compound, symmetry, case, method, remark, result
"InGaZnO4 (amorphous, 6.9 surface OH per nm²)", -, "O atom (in C2H7GaNO; bonded to H and Ga; accepting an H bond from O) of the adsorbed product of the step O-Ga(NMe2)2* + H2O → O-Ga(NMe2)(OH)* + HNMe2 (earlier: Ga(NMe2)3 monomer binds at O-H and loses NMe2 as HNMe2), coverage 0.86 per nm²", r²SCAN+rVV10, "one small patch, and a learned potential made the glass; the surface is metastable, as it has a lower form; the product may have lower forms", bond distance R(O–H) 0.96 Å; bond distance R(O–Ga) 1.82 Å; r(H···A) as hydrogen-bond acceptor from O–H 1.84 Å; height h above the top non-H atom of the adsorbate-free slab 0.1 Å
4H-SiC, P63mc, "vacancy of Si next to interstitial F, in its lowest form at each charge", HSE06 hybrid DFT, the spin is unsure; not checked against measurements, lowest principal elastic dipole moment at charge 0 (positive sign: defect expands the lattice) 9.5 eV; middle principal value of the elastic dipole tensor P_ij at q = 0 (positive = expands the crystal) 9.5 eV; maximum eigenvalue of the elastic dipole tensor P_ij for q = 0 (positive = expansive) 13.4 eV
reaction Rh(MeCp)(chd)* + H* → Rh(chd)* + MeCpH* on Rh(100), -, "MeCpH: 1-methylcyclopentadiene, chd: 1,3-cyclohexadiene", optB88-vdW//rev-vdW-DF2, "the same calculation in rev-vdW-DF2 missed its lab check; an adsorbed state has a lower form, perhaps behind a barrier; the path may rise further; only an estimate, as no saddle converged", activation barrier with respect to the separately adsorbed reactants 0.23 eV
fluorine-passivated α-Al2O3(0001) with 15.3 fluorine atoms per nm², -, "reaction Al(NH2)2* + F* → Al vacancy + AlF(NH2)2(g) at a top Al atom (originally bonded to 3 O and 3 F), 1.37 nm² cell", ωB97M-V//r²SCAN+rVV10, not checked against measurements; a state may be metastable, etch product desorption energy 4.89 eV
Ga-Zn-O in the amorphous phase (Ga:Zn at. ratio 2:1), -, "Ga atom (bonded to 5 O; 3.93 Å from the defect) at an O vacancy (charge +2; the missing O was bonded to 2 Ga and 1 Zn; nearest metals Zn at 1.9 Å, Ga at 1.9 Å, Ga at 3.0 Å, Zn at 3.3 Å and Ga at 3.5 Å)", r2SCAN meta-GGA, "such values missed their lab check; a learned potential made the glass; the sign means little, as η is near 1", ⁷¹Ga QCC (C_Q) -10.3 MHz; EFG tensor asymmetry 0.97
the gas-phase protolysis NiCp(NO) + CH3OH → Ni(CH3O)(NO) + CpH, -, -, PW6B95-D3(BJ)//ωB97X-D3(BJ), the same calculation in ωB97M-V missed its lab check on activation energies; the saddle lies below the separated products; spin-contaminated, "Δ‡H at 298 K (singlet PES, referenced to separated reactants) 114.4 kJ mol⁻¹"
a single Rh adatom at a close-packed step of Au(100), -, -, RPBE, "the same calculation in r2SCAN+rVV10 missed its lab check on barriers; the adatom is metastable, as it's lower once it enters or rearranges the surface; functionals disagree on its spin", "upper-terrace diffusion barrier (hopping) 1.062 eV; activation energy for adatom hopping along the foot of the step 0.570 eV; step-down diffusion barrier via the hopping mechanism, relative to the upper-edge site 1.183 eV; Ehrlich–Schwoebel barrier for hopping (step-descent saddle energy minus terrace saddle energy) 0.066 eV; descent saddle-point energy for the exchange mechanism, relative to the upper-edge adsorption site 0.287 eV; E_ES (exchange), descent saddle relative to terrace saddle -0.830 eV"
"amorphous Si2N2O terminated with 1.7 NH2, 3.4 OH and 3.4 NH groups per nm²", -, "etch step (*N)(*O)2SiF + HCl(g) → (*N)(*O)SiClF + *OH (HCl breaking the Si-O back bond), at the Si that starts bonded to F at 1.59, O at 1.62, O at 1.62 and N at 1.70 Å, whose 1.62 Å bond breaks, 1.18 nm² cell", HSE06-D3(BJ)//r²SCAN+rVV10, "its edge-sharing tetrahedra may be unusually reactive; one patch of a glass that a learned potential made; one site of one small amorphous model; the surface is metastable, as it has a lower form", "theoretical band gap of the thin slab with adsorbed products, including surface states 5.28 eV"
interstitial H in amorphous In-Al-Zn oxide (In:Al:Zn = 3:1:2), -, "16 sampled sites that can trap electrons, Fermi level at the conduction band minimum", HSE06 (relaxed in HSE06), a learned potential made the glass; not checked against measurements, fraction of sites with thermodynamically stable charge state +1 100 %
diffusion of the Ti self-interstitial along the coincidence interface of C54 TiSi2(001) with Ru(0001), -, "matched at 1:3 surface cells, rotated by 29.9°, Ru strained by 2% and 1.4%, with a the shortest axis and c the longest", RPBE, "the same calculation in r2SCAN missed its lab check; an idealized interface; metastable, as the host can rebuild around the defect; the defect's lowest form includes an antisite, and might come apart", point-defect segregation energy from bulk TiSi2 (negative if exothermic) -0.33 eV
"PH3 on mixed Cl/NH-terminated β-Si3N4(0001), 6.0 Cl and 6.0 NH per nm²", -, "coverage 0.67 per nm², intact", HSE06-D3//r²SCAN+rVV10, not checked against measurements, E_ad (negative values indicate attraction to the surface) -0.21 eV
amorphous phase of In-Ga-Zn-O with 10:1:1 cation stoichiometry, -, "O atom (bonded to 4 In; 3.81 Å from the defect) at interstitial H (charge -1; as H on metal; nearest metals In at 1.8 Å, In at 2.8 Å, Zn at 2.9 Å, Ga at 3.2 Å and In at 3.2 Å)", r2SCAN meta-GGA, "not checked against measurements; a learned potential made the glass; usually not the lowest form at this charge; includes a lasting rearrangement of the glass; without the cell's charged background, about 0.2 eV higher per unit of positive charge; with the core hole its sign may differ", "initial-state contribution to the O 1s binding energy shift from the average over O atoms in the defect-free film 0.20 eV; O 1s binding energy shift without final-state effects, relative to the same atom in the absence of the defect 0.25 eV"
AlH2_ads + CuI_ads → AlH2I_ads + Cu_ads on mixed Al/Cu-terminated η2-CuAl(001) (b < c < a), -, -, rev-vdW-DF2, this method puts whole depositions too far uphill, energy of reaction with all species adsorbed separately 0.42 eV
aqueous-phase hydrolysis of the Cd-Se linkage by H3O⁺ in the Cd(OH)(H2O)2-SeH cluster representing CdSe, -, "3 further explicit waters, etchant at 1 mol/L, hydrolysis", r²SCAN-D4/SMD//B3LYP-D4, "this method missed its lab check; the change with temperature is unreliable; a structure keeps a stray imaginary mode; the metal has fewer neighbors than in many solids, so may react far more easily than its film; the metal may hold too few waters; ωB97M-V's barriers on metals are below measured ones", base-10 logarithm of the per-bond Eyring rate in s⁻¹ at 80 °C and an etchant concentration of 1 mol L⁻¹ 5.6; base-10 logarithm of the per-bond Eyring rate in s⁻¹ at 160 °C and an etchant concentration of 1 mol L⁻¹ 7.0
lattice diffusion of Mn in Cu, -, -, rev-vdW-DF2, the same calculation in r2SCAN missed its lab check, Mn_Cu–V_Cu pair migration barrier 0.69 eV
the gas-phase protolysis Si(OCH3)4 + HBr → SiBr(OCH3)3 + CH3OH, -, -, PW6B95-D3(BJ)//ωB97X-D3(BJ), -, H(products) − H(reactants) at 298 K 13.6 kJ mol⁻¹